Calculated properties

## ScCd (space group Pm-3m), lattice fixed to that of AgCd
GGA-PBEsol results
avg. NN distance r_NN: 2.867 Å
average distance from the Sc site to its 8 nearest neighbors: 2.867 Å

## GeSiC2 (space group P-6m2), sheared by +1.5% between the [11-20] and [0001] axes
PBE+D3(BJ) results
avg. NN distance r_NN: 1.827 Å
min. Si–1NN distance: 1.827 Å
longest Si–neighbour distance in the first coordination sphere: 1.827 Å

## NaTl-type LiZn, sheared by +5.4% between the [001] and [110] axes
GGA-PBEsol results
avg. NN distance r_NN: 2.552 Å
min. Li–1NN distance: 2.545 Å
longest Li–neighbour distance in the first coordination sphere: 2.699 Å

## Sc2Si2O7 (space group C2/m), lattice fixed to that of Y2Si2O7
GGA-PBEsol results
avg. NN distance r_NN: 1.760 Å
average distance from the Sc site to its 6 nearest neighbors: 2.224 Å

## Ti2Mg (space group P63/mmc), on the lattice of Ti2Ga
GGA-PBEsol results
avg. NN distance r_NN: 2.620 Å
average distance from the Mg site to its 11 nearest neighbors: 2.783 Å

## InAlP2 (space group P-4m2), on the lattice of GaAlP2
GGA-PBEsol results
avg. NN distance r_NN: 2.327 Å
average distance from the In site to its 4 nearest neighbors: 2.436 Å

## NbPd3 (space group I4/mmm), lattice fixed to that of NbNi3
GGA-PBEsol results
avg. NN distance r_NN: 2.538 Å
average distance from the Pd site to its 12 nearest neighbors: 2.562 Å

## Au2Na (space group Fd-3m), on the lattice of Au2Pb
GGA-PBEsol results
avg. NN distance r_NN: 2.973 Å
average distance from the Na site to its 16 nearest neighbors: 3.333 Å

## LaScInN3 (space group I4mm), on the lattice of YScInN3
GGA-PBEsol results
avg. NN distance r_NN: 2.147 Å
average distance from the La site to its 6 nearest neighbors: 2.389 Å

## L12 Pt3Cd
r²SCAN results
avg. NN distance r_NN: 2.831 Å
a-axis lattice constant: 4.004 Å
average distance from the Cd site to its 12 nearest neighbors: 2.831 Å
lab value: a = 3.977 Å (α', ordered Cu3Au type)

## Cd2SSe (space group P-4m2), -2.4% biaxial strain in the (001) plane, other dimensions held
GGA-PBEsol results
avg. NN distance r_NN: 2.519 Å
min. Cd–1NN distance: 2.498 Å
longest Cd–neighbour distance in the first coordination sphere: 2.583 Å

## AgSn (space group P-3m1), lattice fixed to that of AgAl
GGA-PBEsol results
avg. NN distance r_NN: 2.690 Å
average distance from the Sn site to its 12 nearest neighbors: 2.897 Å

## ZnTe (space group F-43m), +3% biaxial strain in the (001) plane, other dimensions held
GGA-PBEsol results
avg. NN distance r_NN: 2.679 Å
min. Te–1NN distance: 2.679 Å
longest Te–neighbour distance in the first coordination sphere: 2.679 Å

## Zn2STe (space group P-4m2), +3% biaxial strain parallel to (001), zero out-of-plane strain
GGA-PBEsol results
avg. NN distance r_NN: 2.479 Å
min. Zn–1NN distance: 2.429 Å
longest Zn–neighbour distance in the first coordination sphere: 2.630 Å

## hexagonal ReB2 (space group P6_3/mmc), uniaxial [0001] strain of +1%, laterally clamped
GGA-PBEsol results
avg. NN distance r_NN: 1.960 Å
min. B–1NN distance: 1.819 Å
longest B–neighbour distance in the first coordination sphere: 1.819 Å

## rock-salt TiC (space group Fm-3m), +1.12% shear strain between [110] and [001]
GGA-PBEsol results
avg. NN distance r_NN: 2.147 Å
min. C–1NN distance: 2.147 Å
longest C–neighbour distance in the first coordination sphere: 2.147 Å

## Sr2N (space group R-3m), lattice fixed to that of Ca2N
GGA-PBEsol results
avg. NN distance r_NN: 2.478 Å
average distance from the Sr site to its 3 nearest neighbors: 2.478 Å

## RuCoNiAl3 (space group P4mm), lattice fixed to that of RuIrNiAl3
GGA-PBEsol results
avg. NN distance r_NN: 2.536 Å
average distance from the Co site to its 14 nearest neighbors: 2.708 Å

## VNbC (space group P3m1), lattice fixed to that of TaNbC
GGA-PBEsol results
avg. NN distance r_NN: 2.128 Å
average distance from the V site to its 3 nearest neighbors: 2.085 Å

## VNbCB (space group R3m), lattice fixed to that of VNbCN
GGA-PBEsol results
avg. NN distance r_NN: 2.102 Å
average distance from the B site to its 6 nearest neighbors: 2.162 Å

## Ga2AlAs3 (space group I-4m2)
GGA-PBEsol results
avg. NN distance r_NN: 2.454 Å
a-axis lattice constant: 4.020 Å
unit-cell parameter c: 16.91 Å
average distance from the As site to its 4 nearest neighbors: 2.455 Å

## LaIr2 (space group Fd-3m), lattice fixed to that of LaPt2
GGA-PBEsol results
avg. NN distance r_NN: 2.896 Å
average distance from the Ir site to its 6 nearest neighbors: 2.738 Å

## LaSF (space group P4/nmm), +3% biaxial strain in the (001) plane, other dimensions held
GGA-PBEsol results
avg. NN distance r_NN: 2.705 Å
min. F–1NN distance: 2.601 Å
longest F–neighbour distance in the first coordination sphere: 3.162 Å

## RuNbN2 (space group P-3m1), lattice fixed to that of TaNbN2
GGA-PBEsol results
avg. NN distance r_NN: 2.110 Å
average distance from the Ru site to its 6 nearest neighbors: 2.230 Å

## CsCl-type TiAl, lattice fixed to that of TiMo
GGA-PBEsol results
avg. NN distance r_NN: 2.708 Å
average distance from the Al site to its 8 nearest neighbors: 2.708 Å

## WC-type MoP, uniaxial [1-100] strain of +1.5%, laterally clamped
GGA-PBEsol results
avg. NN distance r_NN: 2.446 Å
min. P–1NN distance: 2.446 Å
longest P–neighbour distance in the first coordination sphere: 2.453 Å

## AlNbCO (space group P3m1), lattice fixed to that of AlNbCN
GGA-PBEsol results
avg. NN distance r_NN: 1.955 Å
average distance from the O site to its 4 nearest neighbors: 1.996 Å

## BiScInN3 (space group I4mm), lattice fixed to that of YScInN3
r²SCAN results
avg. NN distance r_NN: 2.241 Å
average distance from the Bi site to its 6 nearest neighbors: 2.384 Å

## CdZnSSe (space group P3m1), on the lattice of HgZnSSe
GGA-PBEsol results
avg. NN distance r_NN: 2.453 Å
average distance from the Cd site to its 4 nearest neighbors: 2.572 Å

## rock-salt CaS (space group Fm-3m), +1.5% biaxial strain parallel to (001), zero out-of-plane strain
GGA-PBEsol results
avg. NN distance r_NN: 2.816 Å
min. S–1NN distance: 2.816 Å
longest S–neighbour distance in the first coordination sphere: 2.858 Å

## TiMo (space group Pm-3m), on the lattice of TiRu
GGA-PBEsol results
avg. NN distance r_NN: 2.638 Å
average distance from the Mo site to its 8 nearest neighbors: 2.638 Å

## cubic KTaO3, +2% biaxial strain parallel to (001), zero out-of-plane strain
r²SCAN results
avg. NN distance r_NN: 2.185 Å
min. O–1NN distance: 1.998 Å
longest O–neighbour distance in the first coordination sphere: 2.038 Å